First-principles data

r2SCAN predicts that Cu3 Pd2 Pt4 (space group P3m1) has a CIE 1976 lightness of 85, a CIELAB a* (+ red, − green) of 1, a color parameter b* of 4 and a colour coordinate C* (CIELAB) of 4.

r2SCAN+rVV10 gives Ba1 Cu1 Sb2 Te4 (space group Cmcm) a Vzz(Ba) of -3.60 ×10²¹ V/m², a ηQ(Ba) of 0.66, a Ba NQCC (absolute value) of 20.5 MHz, a Ba NQR frequency ν_NQR (highest line) of 11.0 MHz, a Vzz(Cu) of -2.75 ×10²¹ V/m² and a ηQ(Cu) of 0.12.

r2SCAN gives Ce1 H1 Te1 (space group P-6m2) a VB1–VB2 splitting in the spin channel of the VBM of 0.00 eV.

r2SCAN gives Nb1 Pt4 Rh1 (space group C2/m) a reflectance at a wavelength of 450 nm of 63 %, a reflectance at a wavelength of 550 nm of 65 %, a reflectance at a wavelength of 633 nm of 62 % and a reflectance at a wavelength of 650 nm of 63 %.

r2SCAN+rVV10 shifted to the HSE06 gap predicts that Hf1 Li1 Rb1 Se3 (space group Cmcm) has a zero-frequency electronic refractive index of 2.55, a clamped-ion dielectric permittivity ε(∞) of 6.49, an optical constant n at 589 nm of 2.91, a static electronic birefringence of 0.335, a birefringence Δn at 589 nm of 0.702 and an E_onset (direct absorption, α = 1/μm) of 1.96 eV.

r2SCAN+rVV10 shifted to the HSE06 gap predicts that trichlorosulfonium hexachloroantimonate (space group R-3m) has a no(589 nm) of 2.02 and an index of refraction for c-polarized light (589 nm) of 1.95.

r2SCAN+U gives Cr4 K1 O8 (space group I4/m) a G-modulus of 53.7 GPa, a Young's modulus of 145 GPa, a Poisson coefficient of 0.35, a density of 4.43 g/cm3, a bulk modulus under hydrostatic loading of 155 GPa and a universal elastic anisotropy index of 3.8.

r2SCAN predicts that Pd6 Ti1 Zn5 (space group P2/m) has a G-modulus of 58.6 GPa, a Young's modulus of 157 GPa, a Poisson coefficient of 0.34, a density of 9.89 g/cm3, a bulk modulus under hydrostatic loading of 163 GPa and a universal elastic anisotropy index of 1.3.

r2SCAN predicts that Ca1 Mo1 O6 Sr2 (space group Pmmn) has a density of 4.76 g/cm3.

r2SCAN+rVV10 gives La2RhSe (space group Cmcm) a plasma frequency of 3.43 eV, a square root of the mean-square Fermi velocity of 3.93 ×10⁵ m/s, an interconnect figure of merit ρλ of 18.7 ×10⁻¹⁶ Ω m², a minimum unscreened plasma frequency of 1.27 eV, an ωp,max of 4.25 eV and a product of bulk resistivity and mean free path (ρ0λ) along the optimal axis of 12.8 ×10⁻¹⁶ Ω m².

r2SCAN predicts that Rh3 Ru1 (space group Pm-3m) has an average Bader volume per Ru atom of 13.5 Å3 and an average Bader volume per Rh atom of 13.7 Å3.

r2SCAN predicts that Mg2Ag3Sn2 (space group Immm) has an unscreened free-electron (Drude) plasma energy of 6.60 eV, a lowest principal unscreened plasma frequency of 6.38 eV, a lowest plasmon energy ħω_pl of 11.02 eV, a −ε1/ε2 at 633 nm of 0.56, a solar-weighted absorptance of an optically thick sample of 28 % and a fraction of daylight transmitted by a 10-nm-thick film of 25 %.